Q: What does the Boltzmann equation for a metal (on r2SCAN's electron-phonon coupling, with PBEsol's spin-orbit correction) give for ZrTaSi (Pnma)?
A: The r2SCAN electron mean free path at 300 K, including any spin-orbit correction is 6.2 nm, the phonon contribution to the electrical resistivity at 300 K at the r2SCAN level, with any spin-orbit coupling (SOC) correction included is 33.58 micro-ohm cm, the r2SCAN resistivity of a square wire of width 8 nm at 300 K, including any spin-orbit correction is 36.3 micro-ohm cm, the Drude relaxation time at 300 K (r2SCAN, with any spin-orbit correction) is 14.6 fs, the resistivity anisotropy ρ_max/ρ_min is 2.48 and the ρph(300 K) along the most conductive axis is 21.99 micro-ohm cm.

Task: estimate the r2SCAN+rVV10 result for kesterite Cu₂ZnSiS₄.
Answer: rigidity modulus 38 GPa and modulus of elasticity in tension 101 GPa

Q: What does r2SCAN give for CaSc₃AsSe₃ (Pm3̄m)?
A: The net spin moment is 0.00 μB per atom.

Q: What does DD-RSH-CAM with spin-orbit coupling give for As₂S₅ (Fdd2)?
A: The calculated lowest direct band-to-band transition energy minus band gap in DD-RSH-CAM is 0.04 eV.

Task: estimate the Boltzmann equation in the hybrid HSE06 result for Cu2Al2SeS3 (C2) (temperature: 300).
Answer: average lattice thermal conductivity at 300 K from the Boltzmann transport equation (HSE06) 5.57 W m⁻¹ K⁻¹, lattice thermal conductivity along the least conductive direction at 300 K (BTE, HSE06) 5.26 W m⁻¹ K⁻¹, κL,max/κL,min at 300 K (HSE06, BTE) 1.10, mode-averaged relative phonon linewidth ⟨Γ/ω⟩ (HSE06 + BTE, 300 K) 2.62 % and ratio of coherences' conductivity κC to total lattice thermal conductivity at 300 K (Boltzmann equation, HSE06) 2.10 %

Q: What does r2SCAN give for Ti10In3Sb3 (P-62m)?
A: The net spin moment is 0.00 μB per atom.

Q: What does Boltzmann equation in r2SCAN give for YMoN₂ (Pnma) (remark: without scattering by electrons; metallic, and in good metals electrons carry most of the heat; the lattice part leaves out scattering by electrons, so may be too high)?
A: The lattice thermal conductivity anisotropy ratio κ_max/κ_min at 300 K (BTE, r2SCAN) is 1.77, the lowest directional κL at 300 K (r2SCAN, phonon BTE) is 18.65 W m⁻¹ K⁻¹ and the mean phonon thermal conductivity at 300 K calculated with the r2SCAN functional is 24.28 W m⁻¹ K⁻¹.

Task: estimate the r2SCAN result for the (201) face of Mn₆FeRh (P4/mmm).
Answer: E_surf 1.83 J/m^2

Q: What does r2SCAN give for Cd₄O₃Se (I4̄2m)?
A: The formation energy is -1.02 eV atom⁻¹.

Q: What does HSE06, without spin-orbit coupling give for ordered Mg₀.₂Zn₀.₈O (P3m1) (wavelength: 443, thickness: 2000, diameter: 50, bias: 3, gap: HSE06, bands: semilocal)?
A: The calculated photodiode band gap is 2.73 eV.

Q: What does PBEsol against the same mixture relaxed again give for ordered Mg₀.₂₅Zn₀.₇₅Te (I4̄2m) (compare: mixture)?
A: The E(compound) − E(competing-phase mixture) in PBEsol is 13 meV/atom.

Q: What does r2SCAN+U give for the (001) face of Ag₂CdO₄ (I4₁/amd) (remark: may be polar)?
A: The E_surf is 0.73 J/m^2.

Task: estimate the r2SCAN result for LiTm₂Rh₃ (P3̄m1).
Answer: bandwidth of hyperbolic dispersion 0.00 eV, C* (CIE L*C*h) 11, L* value 80.6, a* value -1, colour coordinate b* 11 and lowest principal plasma energy 4.02 eV

Task: estimate the r2SCAN result for NaIrGe₂As (I4mm).
Answer: crystallographic density Dx 7.42 g cm⁻³, crystal binding energy relative to isolated atoms 4.01 eV atom⁻¹ and N(EF) 0.43 per eV per atom

Q: What does Boltzmann equation in r2SCAN give for Mg₃SnO (Pm3̄m) (remark: without scattering by electrons)?
A: The r2SCAN anisotropy ratio (max/min) of the lattice thermal conductivity κL at 300 K is 1, the minimum over directions of the r2SCAN lattice thermal conductivity (LTC) at 300 K is 4.69 W m⁻¹ K⁻¹ and the isotropic average of the lattice thermal conductivity tensor at 300 K (Boltzmann transport, r2SCAN meta-GGA) is 4.69 W m⁻¹ K⁻¹.

Q: What does AMSET without the carriers' screening of phonons (r2SCAN's bands fitted to HSE06's, with spin-orbit coupling) give for ordered CdSe₀.₅S₀.₅ (I4̄2d) (temperature: 300, bands: hse06, carriers: electrons, doping: 19)?
A: The Seebeck coefficient calculated with AMSET at 300 K and an electron concentration of 10¹⁹ cm⁻³ is -93 uV/K, the n-type PF_max at 300 K calculated with AMSET is 2.4 μW/(cm K²), the maximum n-type power factor along the best axis at 300 K (AMSET) is 2.4 μW/(cm K²), the n-type power factor anisotropy at 300 K (AMSET, best-axis peak over worst-axis value at the same doping) is 1.0 and the peak n-type ZT at 300 K with an assumed lattice thermal conductivity is 0.07.